Relaxed structures from a DFT study of these cases:
- Si2Cl6 adsorbed on a full inhibitor layer of aniline (bound by aniline → C6H6N* + ½ H2; 4.5 per nm²) on bare TiN(100)
- the reaction Si2Cl6 → Si(SiCl3)Cl2* + Cl* at a full inhibitor layer of aniline (bound by aniline → C6H6N* + ½ H2; 4.5 per nm²) on bare TiN(100)
- the reaction [C6H6N]* + Si2Cl6 → Cl* + [C6H6N]Si(SiCl3)Cl2 at a full inhibitor layer of aniline (bound by aniline → C6H6N* + ½ H2; 4.5 per nm²) on bare TiN(100)
- the reaction Si2Cl6 → SiCl3* + SiCl3* at a full inhibitor layer of aniline (bound by aniline → C6H6N* + ½ H2; 4.5 per nm²) on bare TiN(100)
- Si2Cl6 adsorbed on a full inhibitor layer of aniline (bound by aniline → C6H6N* + ½ H2; 4.5 per nm²), less one molecule per cell, on bare TiN(100)
- the reaction Si2Cl6 → Si(SiCl3)Cl2* + Cl* at a full inhibitor layer of aniline (bound by aniline → C6H6N* + ½ H2; 4.5 per nm²), less one molecule per cell, on bare TiN(100)
- the reaction [C6H5N]H* + Si2Cl6 → [C6H5N]Si(SiCl3)Cl2* + HCl at a full inhibitor layer of aniline (bound by aniline → C6H6N* + ½ H2; 4.5 per nm²), less one molecule per cell, on bare TiN(100)

They can include metastable forms and reference structures, such as a clean host or a free molecule. Learned potentials proposed many of the starting structures, and made any amorphous part.

A slab (C42Cl6H42N87Si2Ti80), relaxed in r2SCAN+rVV10 with the first 80 atoms held:
259
Lattice="13.3585 0 0 0 13.3585 0 0 0 30" pbc="T T F"
N 0 0 6
N 6.679 0 6
Ti 4.676 0.668 6
Ti 11.355 0.668 6
N 2.672 1.336 6
N 9.351 1.336 6
Ti 0.668 2.004 6
Ti 7.347 2.004 6
N 5.343 2.672 6
N 12.023 2.672 6
Ti 3.34 3.34 6
Ti 10.019 3.34 6
N 1.336 4.008 6
N 8.015 4.008 6
Ti 6.011 4.676 6
Ti 12.691 4.676 6
N 4.008 5.343 6
N 10.687 5.343 6
Ti 2.004 6.011 6
Ti 8.683 6.011 6
N 0 6.679 6
N 6.679 6.679 6
Ti 4.676 7.347 6
Ti 11.355 7.347 6
N 2.672 8.015 6
N 9.351 8.015 6
Ti 0.668 8.683 6
Ti 7.347 8.683 6
N 5.343 9.351 6
N 12.023 9.351 6
Ti 3.34 10.019 6
Ti 10.019 10.019 6
N 1.336 10.687 6
N 8.015 10.687 6
Ti 6.011 11.355 6
Ti 12.691 11.355 6
N 4.008 12.023 6
N 10.687 12.023 6
Ti 2.004 12.691 6
Ti 8.683 12.691 6
Ti 0 0 8.112
Ti 6.679 0 8.112
N 4.676 0.668 8.112
N 11.355 0.668 8.112
Ti 2.672 1.336 8.112
Ti 9.351 1.336 8.112
N 0.668 2.004 8.112
N 7.347 2.004 8.112
Ti 5.343 2.672 8.112
Ti 12.023 2.672 8.112
N 3.34 3.34 8.112
N 10.019 3.34 8.112
Ti 1.336 4.008 8.112
Ti 8.015 4.008 8.112
N 6.011 4.676 8.112
N 12.691 4.676 8.112
Ti 4.008 5.343 8.112
Ti 10.687 5.343 8.112
N 2.004 6.011 8.112
N 8.683 6.011 8.112
Ti 0 6.679 8.112
Ti 6.679 6.679 8.112
N 4.676 7.347 8.112
N 11.355 7.347 8.112
Ti 2.672 8.015 8.112
Ti 9.351 8.015 8.112
N 0.668 8.683 8.112
N 7.347 8.683 8.112
Ti 5.343 9.351 8.112
Ti 12.023 9.351 8.112
N 3.34 10.019 8.112
N 10.019 10.019 8.112
Ti 1.336 10.687 8.112
Ti 8.015 10.687 8.112
N 6.011 11.355 8.112
N 12.691 11.355 8.112
Ti 4.008 12.023 8.112
Ti 10.687 12.023 8.112
N 2.004 12.691 8.112
N 8.683 12.691 8.112
Ti 11.371 0.631 10.23
Ti 4.699 0.654 10.217
N 2.679 1.329 10.237
N 9.358 1.328 10.239
Ti 0.675 2.009 10.223
Ti 7.352 1.998 10.227
N 5.342 2.676 10.236
N 12.017 2.677 10.24
Ti 3.313 3.349 10.213
Ti 9.99 3.352 10.216
N 1.341 4.007 10.244
Ti 6.058 4.686 10.223
Ti 12.735 4.694 10.21
N 4.007 5.344 10.244
N 10.687 5.35 10.245
Ti 1.962 6.009 10.216
Ti 8.637 5.997 10.21
Ti 4.699 7.333 10.209
Ti 11.389 7.363 10.237
N 2.672 8.013 10.241
N 9.358 8.01 10.233
Ti 0.65 8.686 10.248
Ti 7.349 8.684 10.216
N 5.336 9.359 10.239
Ti 3.305 10.036 10.249
Ti 10.016 10.048 10.231
Ti 12.7 11.343 10.195
Ti 6.054 11.371 10.219
N 4.01 12.023 10.247
Ti 1.969 12.684 10.24
Ti 8.67 12.667 10.237
N 6.685 0.004 10.254
N 8.018 3.999 10.25
N 6.675 6.685 10.25
N 13.356 6.687 10.259
N 12.02 9.363 10.263
N 1.32 10.687 10.27
N 8.019 10.678 10.256
N 10.692 12.02 10.254
N 13.356 13.356 10.256
Ti 2.672 1.34 12.245
Ti 9.358 1.354 12.227
Ti 5.357 2.661 12.213
Ti 12.027 2.68 12.216
Ti 3.998 5.349 12.228
Ti 10.677 5.352 12.228
Ti 2.674 8.023 12.227
Ti 9.334 8.011 12.212
Ti 5.323 9.347 12.223
Ti 4.011 12.037 12.234
Ti 0.004 0.068 12.339
N 4.66 0.673 12.316
N 11.346 0.699 12.314
N 0.676 2.014 12.319
N 7.354 2.007 12.326
N 3.374 3.341 12.303
N 10.035 3.34 12.333
N 6 4.679 12.323
N 12.686 4.668 12.319
N 2.025 6.015 12.318
N 8.687 6.017 12.312
N 4.639 7.346 12.308
N 11.326 7.335 12.337
N 0.674 8.672 12.341
N 7.341 8.667 12.299
N 10.019 9.998 12.299
N 6.013 11.359 12.337
Ti 10.644 12.04 12.34
N 2.024 12.703 12.347
N 8.679 12.687 12.321
Ti 12.013 9.292 12.356
N 3.356 10.021 12.399
Ti 1.399 10.688 12.41
Ti 1.374 3.979 12.513
Ti 8.045 4.009 12.528
Ti 13.348 6.62 12.529
Ti 6.638 6.675 12.5
Ti 6.681 13.341 12.527
Ti 8.015 10.631 12.552
N 12.688 11.392 12.864
H 3.322 1.975 14.235
H 9.334 8.01 14.343
H 1.982 8.349 14.436
N 6.654 0.193 14.49
H 9.511 1.848 14.527
N 1.48 3.926 14.461
N 8.048 4.104 14.479
N 13.271 6.584 14.484
N 6.497 6.853 14.456
N 8.065 10.442 14.488
H 11.723 4.364 14.612
H 5.028 4.6 14.596
N 1.278 10.936 14.634
H 5.375 11.212 14.586
H 7.062 7.65 14.744
H 1.715 11.854 14.729
Cl 10.561 12.151 14.743
Cl 0.001 0.263 14.832
H 7.157 1.037 14.76
H 7.628 4.992 14.753
H 0.4 7.424 14.785
Si 12.791 11.392 14.755
H 1.003 4.732 14.859
Cl 12.058 9.303 14.851
H 7.765 11.335 14.877
C 2.789 2.008 15.184
C 9.052 8.359 15.333
C 1.891 3.061 15.44
C 2.177 8.767 15.419
C 9.128 2.179 15.492
C 5.096 5.163 15.524
C 8.441 9.611 15.521
C 8.389 3.371 15.584
C 11.889 4.873 15.558
C 12.672 6.039 15.6
C 5.838 6.358 15.558
C 1.869 10.107 15.645
C 5.517 11.683 15.551
C 6.181 12.923 15.617
H 3.901 0.352 15.96
C 3.2 1.143 16.189
H 9.872 6.575 16.187
H 2.881 6.914 16.245
C 9.396 7.528 16.388
C 2.653 7.957 16.439
H 10.099 0.584 16.51
C 9.502 1.473 16.622
H 4.058 3.672 16.65
H 4.719 10.022 16.616
H 10.841 3.395 16.68
C 11.394 4.318 16.729
C 4.572 4.621 16.69
C 5.153 11.009 16.703
C 1.446 3.217 16.769
C 5.971 7.011 16.801
H 6.526 7.941 16.846
C 6.373 0.135 16.891
C 8.033 3.808 16.878
C 12.886 6.635 16.858
H 0.112 7.542 16.908
C 8.229 9.998 16.859
C 2.127 10.642 16.902
H 6.836 1.111 16.964
H 0.767 4.03 17.001
H 7.476 4.733 16.982
H 7.806 10.975 17.053
H 1.985 11.702 17.068
Si 12.434 11.454 17.283
C 2.752 1.317 17.49
C 9.156 7.931 17.695
C 2.801 8.48 17.721
C 1.875 2.365 17.768
C 9.141 1.915 17.889
C 4.738 5.262 17.913
C 8.58 9.178 17.917
C 2.55 9.824 17.942
Cl 10.522 11.947 17.92
C 8.4 3.09 18.003
C 11.62 4.915 17.963
C 12.365 6.089 18.015
C 5.441 6.464 17.955
C 5.37 11.573 17.956
C 5.969 12.828 18.036
H 3.086 0.647 18.273
Cl 12.657 9.662 18.303
Cl 0.153 12.888 18.329
H 9.436 7.289 18.52
H 3.128 7.838 18.528
H 9.443 1.353 18.763
H 1.513 2.515 18.78
H 4.335 4.82 18.816
H 11.222 4.463 18.863
H 5.586 6.981 18.897
H 8.414 9.529 18.929
H 2.682 10.253 18.928
H 5.089 11.037 18.854
H 8.111 3.461 18.98
H 12.546 6.586 18.962
H 6.133 13.293 19.001

A slab (C42Cl5H41N87Si2Ti80), relaxed in r2SCAN+rVV10 with the first 80 atoms held:
257
Lattice="13.3585 0 0 0 13.3585 0 0 0 30" pbc="T T F"
N 0 0 6
N 6.679 0 6
Ti 4.676 0.668 6
Ti 11.355 0.668 6
N 2.672 1.336 6
N 9.351 1.336 6
Ti 0.668 2.004 6
Ti 7.347 2.004 6
N 5.343 2.672 6
N 12.023 2.672 6
Ti 3.34 3.34 6
Ti 10.019 3.34 6
N 1.336 4.008 6
N 8.015 4.008 6
Ti 6.011 4.676 6
Ti 12.691 4.676 6
N 4.008 5.343 6
N 10.687 5.343 6
Ti 2.004 6.011 6
Ti 8.683 6.011 6
N 0 6.679 6
N 6.679 6.679 6
Ti 4.676 7.347 6
Ti 11.355 7.347 6
N 2.672 8.015 6
N 9.351 8.015 6
Ti 0.668 8.683 6
Ti 7.347 8.683 6
N 5.343 9.351 6
N 12.023 9.351 6
Ti 3.34 10.019 6
Ti 10.019 10.019 6
N 1.336 10.687 6
N 8.015 10.687 6
Ti 6.011 11.355 6
Ti 12.691 11.355 6
N 4.008 12.023 6
N 10.687 12.023 6
Ti 2.004 12.691 6
Ti 8.683 12.691 6
Ti 0 0 8.112
Ti 6.679 0 8.112
N 4.676 0.668 8.112
N 11.355 0.668 8.112
Ti 2.672 1.336 8.112
Ti 9.351 1.336 8.112
N 0.668 2.004 8.112
N 7.347 2.004 8.112
Ti 5.343 2.672 8.112
Ti 12.023 2.672 8.112
N 3.34 3.34 8.112
N 10.019 3.34 8.112
Ti 1.336 4.008 8.112
Ti 8.015 4.008 8.112
N 6.011 4.676 8.112
N 12.691 4.676 8.112
Ti 4.008 5.343 8.112
Ti 10.687 5.343 8.112
N 2.004 6.011 8.112
N 8.683 6.011 8.112
Ti 0 6.679 8.112
Ti 6.679 6.679 8.112
N 4.676 7.347 8.112
N 11.355 7.347 8.112
Ti 2.672 8.015 8.112
Ti 9.351 8.015 8.112
N 0.668 8.683 8.112
N 7.347 8.683 8.112
Ti 5.343 9.351 8.112
Ti 12.023 9.351 8.112
N 3.34 10.019 8.112
N 10.019 10.019 8.112
Ti 1.336 10.687 8.112
Ti 8.015 10.687 8.112
N 6.011 11.355 8.112
N 12.691 11.355 8.112
Ti 4.008 12.023 8.112
Ti 10.687 12.023 8.112
N 2.004 12.691 8.112
N 8.683 12.691 8.112
N 13.356 0 10.236
Ti 4.699 0.663 10.232
Ti 11.362 0.66 10.236
N 2.68 1.337 10.242
N 9.353 1.329 10.241
Ti 0.675 2.021 10.214
N 12.021 2.674 10.245
Ti 10 3.345 10.221
Ti 3.334 3.365 10.242
Ti 6.045 4.69 10.25
Ti 12.719 4.676 10.227
N 10.683 5.34 10.239
Ti 1.963 6.008 10.233
Ti 8.635 6.001 10.223
N -0.001 6.679 10.25
Ti 4.707 7.316 10.222
Ti 11.391 7.327 10.212
N 2.681 8.007 10.235
N 9.359 8.008 10.238
Ti 0.668 8.678 10.213
Ti 7.343 8.679 10.22
N 5.333 9.359 10.238
N 12.012 9.351 10.23
Ti 3.303 10.033 10.224
Ti 9.979 10.039 10.22
Ti 12.733 11.342 10.228
Ti 6.057 11.372 10.233
N 4.012 12.023 10.246
N 10.686 12.022 10.246
Ti 1.981 12.679 10.226
Ti 8.642 12.688 10.226
N 6.676 0.008 10.27
Ti 7.349 2.003 10.258
N 5.343 2.682 10.259
N 1.342 4.01 10.257
N 8.017 3.999 10.266
N 4.008 5.345 10.254
N 6.677 6.681 10.273
N 1.337 10.681 10.254
N 8.013 10.685 10.253
Ti 9.365 1.345 12.244
Ti 2.651 1.36 12.246
Ti 10.7 5.323 12.22
Ti 2.656 8.013 12.215
Ti 9.354 8.012 12.218
Ti 5.334 9.349 12.21
Ti 12.034 9.352 12.214
Ti 3.982 12.033 12.235
Ti 10.685 12.023 12.237
N 4.64 0.669 12.336
N 11.348 0.655 12.344
N 0.663 1.992 12.251
Ti 12.053 2.642 12.265
Ti 5.344 2.673 12.264
N 3.357 3.336 12.343
N 10.053 3.318 12.309
N 12.677 4.676 12.342
Ti 4.016 5.353 12.291
N 1.988 6.035 12.35
N 8.697 6.022 12.32
N 4.658 7.365 12.314
N 11.347 7.35 12.31
N 0.67 8.678 12.272
N 7.348 8.688 12.267
N 10.02 10.005 12.327
N 2.009 12.684 12.321
N 8.702 12.693 12.331
Ti 13.357 13.327 12.273
N 7.346 2.012 12.359
Ti 1.349 4.066 12.416
N 6.018 4.698 12.401
N 3.345 10.011 12.372
N 6.004 11.348 12.371
N 12.677 11.343 12.365
Ti 8.052 4.024 12.517
Ti 1.355 10.646 12.52
Ti 8.049 10.672 12.534
Ti 6.675 6.684 12.599
Ti 13.305 6.694 12.562
Ti 6.638 13.331 12.556
H 8.643 1.509 14.338
H 6.959 8.205 14.347
H 10.726 10.439 14.437
N 6.543 0.13 14.522
N 1.465 3.928 14.53
N 8.444 4.149 14.478
H 10.541 6.42 14.46
N 13.203 6.939 14.507
N 6.743 7.222 14.518
N 1.205 10.569 14.502
N 8.045 10.627 14.507
H 2.949 8.531 14.749
H 0.444 11.198 14.728
H 4.811 11.424 14.731
H 7.075 0.954 14.779
H 2.811 1.674 14.831
C 0.911 2.689 14.834
H 8.417 5.111 14.804
H 7.1 10.814 14.84
C 1.728 1.551 14.891
H 0.772 7.165 14.866
C 1.183 0.285 15.035
C 12.878 2.546 14.979
H 12.259 3.438 15.043
Cl 3.788 5.828 14.959
C 13.157 0.139 15.057
H 11.276 1.154 15.146
C 12.34 1.277 15.06
H 1.837 12.784 15.109
H 12.675 12.54 15.206
C 9.028 1.932 15.263
C 10.905 6.926 15.35
C 8.958 3.325 15.443
C 10.317 10.722 15.399
C 12.273 7.216 15.488
C 8.92 10.782 15.56
Cl 5.293 2.783 15.655
C 2.578 8.938 15.688
C 1.702 10.04 15.667
C 5.12 11.878 15.672
C 6.011 12.965 15.672
Si 2.377 4.524 15.785
C 6.624 7.11 15.895
H 6.805 4.972 16.024
H 9.417 0.001 16.102
H 8.948 7.035 16.201
H 6.328 9.222 16.15
C 9.432 1.072 16.276
C 9.997 7.244 16.35
H 12.231 10.786 16.331
C 11.168 10.928 16.472
C 6.744 5.894 16.582
C 9.413 3.818 16.688
C 12.675 7.802 16.706
C 6.479 8.28 16.664
H 4.017 10.479 16.837
C 6.372 0.139 16.933
H 9.412 4.885 16.862
H 3.693 7.553 16.881
H 0.362 8.032 16.851
C 3.003 8.385 16.888
C 1.336 10.588 16.918
C 8.439 11.023 16.863
C 4.668 11.334 16.868
H 0.719 11.48 16.941
H 7.052 0.98 16.966
Si 3.752 3.087 17.009
H 7.372 11.042 17.033
Cl 1.321 5.45 17.271
C 9.847 1.577 17.498
C 10.416 7.806 17.547
Cl 3.055 1.311 17.721
C 9.848 2.961 17.682
C 11.771 8.069 17.716
C 10.679 11.233 17.736
C 9.3 11.264 17.919
C 6.865 5.882 17.964
C 6.544 8.252 18.045
C 2.58 8.902 18.108
C 1.753 10.022 18.109
C 5.06 11.851 18.094
C 5.911 12.953 18.113
H 10.168 0.906 18.284
H 9.694 8.047 18.316
H 7.044 4.937 18.461
H 10.189 3.384 18.621
H 12.131 8.515 18.637
H 6.436 9.18 18.597
H 11.357 11.396 18.565
Cl 4.418 4.06 18.668
C 6.77 7.051 18.71
H 8.882 11.473 18.898
H 2.914 8.452 19.034
H 1.44 10.468 19.046
H 4.691 11.41 19.012
H 6.223 0.033 19.055
H 6.866 7.024 19.788
